Simulation summary

Fe2Pt (Immm, No. 71)
functional: r²SCAN+SOC
magnetic anisotropy energy density: 1.80 MJ/m³
magneto-crystalline anisotropy energy E_MCA: 0.22 meV per magnetic atom
μ₀H_a: 2.4 T
dimensionless magnetic hardness (κ): 0.80
theoretical maximum energy product: 700 kJ/m³

zeta-Nb2O5, Cl dopant on an O site (ClO), 8f position, fractional coordinates 0.11, 0.45, 0.97, synthesis conditions most favouring the defect
functional: r²SCAN with HSE06 band edges
remark: further charges may be stable
formation energy for EF in the middle of the band gap: 0.02 eV

ScZrFeIr (F-43m, No. 216)
functional: r²SCAN+SOC
magnetic anisotropy energy density: -12.0 MJ/m³
magneto-crystalline anisotropy energy E_MCA: -5.0 meV per magnetic atom

CaSn2S3 (I4/mmm, No. 139)
functional: r²SCAN+SOC
remark: The undoped crystal's own electrons and holes change the coefficient by 10 μV/K or more up to 10¹⁹ per cm³ at 600 K and up to 10¹⁹ at 900 K, and the second set's often at heavier doping and lower temperature too. Those values hang on the gap, and on giving electrons and holes the same relaxation time. r2SCAN usually makes a gap too narrow. HSE06 gives these bands a gap of 0.47 eV
undoped c-axis Seebeck coefficient at 900 K: 1 μV/K

AlGaSb2 (001) with a copper overlayer
functional: r²SCAN with HSE06 band edges
remark: this method failed a lab check: a barrier's change between two contacts on one III–V crystal; this method failed a lab check: a barrier's change between two nitrides or other such compounds on Si or Ge
Schottky barrier Φn: 0.44 eV
Schottky barrier Φp: 0.41 eV

WMo2Te2Se4 (P3m1, No. 156), n-type carriers
functional: HSE06+SOC
highest power factor normalised by the relaxation time at room temperature: 8.7 ×10¹⁰ W/(m K² s)
highest power factor normalised by the relaxation time at 600 K: 19 ×10¹⁰ W/(m K² s)
highest power factor normalised by the relaxation time at 900 K: 29 ×10¹⁰ W/(m K² s)

AuAsTe (Pca21), 197Au Mössbauer spectrum
functional: r²SCAN+rVV10
Mössbauer quadrupole splitting of gold: 2.71 mm/s
electric field gradient Vzz at Au: 25.5 ×10²¹ V/m²
quadrupole asymmetry parameter for gold: 0.06

Cs3Tm3NpS8 (R-3m, No. 166)
functional: r²SCAN+rVV10
absolute local spin moment on Np with SOC included and 4f moments omitted: 2.77 μB

LaTa3O9 (Pnma, No. 62), W dopant on a Ta site (WTa), site 4a: 0 0 0
functional: r²SCAN with HSE06 band edges
remark: further charges may be stable
ZPL energy for hole capture by the 0 charge state: 3.27 eV

Cu2BeSiSe4 (I-42m, No. 121)
functional: r2SCAN
remark: signs depend on the cell's orientation
r41 (electronic contribution): 0.07 pm/V
r63 (electronic contribution): 0.08 pm/V

Nb2P4O15 (P21, No. 4), F dopant on an O site (FO), 2a (0.16, 0.21, 0.32), allowed μi giving the lowest defect ΔHf
functional: r²SCAN with HSE06 band edges
remark: further charges may be stable
defect formation energy ΔHD,q (q = 0, EF = EV): 0.34 eV

Mn2RhSi (I-4m2, No. 119)
functional: r²SCAN+SOC
magnetic anisotropy energy density: 0.073 MJ/m³
magneto-crystalline anisotropy energy E_MCA: 0.012 meV per magnetic atom